{"formula": "orthorhombic Cu₂HgSiS₂Te₂", "sg": "Fmm2", "xc": "hybrid DFT (HSE06)", "remark": "doubtful: it includes the strain energy of another functional's geometry", "formation energy [eV/atom]": -0.33}
{"formula": "trigonal TiWNbC₃", "sg": "P3m1", "xc": "WC", "remark": "doubtful: it includes the strain energy of another functional's geometry", "formation energy [eV/atom]": -0.52}
{"formula": "tetragonal MgCd₈", "sg": "I4/mmm", "xc": "PET-OMAD-S (machine-learned potential)", "formation energy [eV/atom]": -0.03}
{"formula": "TiSn2S5Se", "sg": "Cm", "xc": "r2SCAN+D3(BJ)", "formation energy [eV/atom]": -0.83}
{"formula": "In2BAs3", "sg": "I4/mmm", "xc": "hybrid DFT (HSE06)", "formation energy [eV/atom]": 0.46}
{"formula": "tetragonal VCo₅Cu₂", "sg": "I4/mmm", "xc": "DFT (r2SCAN)", "remark": "doubtful: it includes the strain energy of another functional's geometry", "formation energy [eV/atom]": 0.09}
{"formula": "AgYF4", "sg": "P4/mmm", "xc": "DFT (r2SCAN)", "formation energy [eV/atom]": -3.37}
{"formula": "orthorhombic Mn₃Pt₂PdNi₂", "sg": "Pmmm", "xc": "SevenNet-0 (machine-learned potential)", "formation energy [eV/atom]": -0.17}
{"formula": "cubic CrMg₆", "sg": "Fm3̄m", "xc": "MS-PBEl", "remark": "not the ground state", "formation energy [eV/atom]": 0.24}
{"formula": "tetragonal Ag₄SnTe₄", "sg": "I4̄2m", "xc": "PET-OMat-S (machine-learned potential)", "formation energy [eV/atom]": -0.05}
{"formula": "orthorhombic PbZn₂Se₂Te", "sg": "Immm", "xc": "DFT-PBEsol", "formation energy [eV/atom]": -0.30}
{"formula": "monoclinic Zr₄SnSe₁₀", "sg": "C2/m", "xc": "r2SCAN+D3(BJ)", "formation energy [eV/atom]": -1.33}
{"formula": "hexagonal ScTi₂B₆", "sg": "P6/mmm", "xc": "DFT-PBEsol", "formation energy [eV/atom]": -1.05}
{"formula": "tetragonal CaLaSe₂", "sg": "P4/mmm", "xc": "PET-MAD-S 1.6 (machine-learned potential)", "formation energy [eV/atom]": -2.23}
{"formula": "hexagonal CaNiPH", "sg": "P6₃mc", "xc": "DFT (r2SCAN)", "formation energy [eV/atom]": -0.68}
{"formula": "rhombohedral BaNiF₆", "sg": "R3̄m", "xc": "DFT-PBEsol", "formation energy [eV/atom]": -2.47}